According to r²SCAN+rVV10, Sr8AsP3Br4 [#166] has a conduction-band density-of-states effective mass of 1.0 m₀, an electron effective density of states (Nc) at 300 K of 2.5e+19 per cm³, a spacing of the two lowest CBs of 0.00 eV, a valence-band hole effective mass of 3.1 m₀, an effective hole mass for density of states calculations of 4.8 m₀ and a NV (300 K) of 2.6e+20 per cm³.
According to r²SCAN + spin-orbit coupling, yttrium indium tungsten oxide (YInWO6) [#102] has a valence-band spin splitting Δv of 0.00 meV and a spin splitting of the conduction band of 150 meV.
At the r²SCAN level, SrY3Al8 [R3m] shows a mean Bader charge on strontium atoms of 1.14 e, a mean Bader charge on yttrium atoms of 1.40 e and a mean Bader charge on aluminum atoms of -0.67 e.
At the r²SCAN level, CdRhTeO6 [#163] shows a convex hull distance ΔE_hull of 19 meV/atom, a cohesive energy of the solid of 3.96 eV per atom, a ρ_calc of 6.52 g/cm3 and a formation enthalpy with spin-orbit coupling of -1.086 eV per atom.
At the r²SCAN+rVV10 level, potassium manganese uranium telluride (K2MnUTe4) [#10] shows a DOS at EF with SOC of 0.29 per eV per atom.
According to r²SCAN+rVV10 shifted to the HSE06 gap, thallium scandium uranium selenide (Tl4Sc3USe8) [#166] has a n⊥c (λ = 589 nm) of 2.71 and a refractive index along the c axis at 589 nm of 3.15.
At the r²SCAN level, CaCd3O4 [Pm-3m] shows a formation energy of -1.8 eV per atom.
At the r²SCAN level, IrIn5 intermetallic [#51] shows an optical reflectivity R at 450 nm of 64 %, an optical reflectivity R at 550 nm of 67 %, an optical reflectivity R at 633 nm of 69 % and an optical reflectivity R at 650 nm of 68 %.